First-principles data

1. MnCuAs (space group P4/nmm), (001) biaxial strain, ε = -3%: CHGNet 0.3.0 (machine-learned potential) (remark: not the ground state) mean atomic volume 13.8 Å^3/atom
2. GaSb4P2As3 (space group Imm2): SOGGA mean atomic volume 26.6 Å^3/atom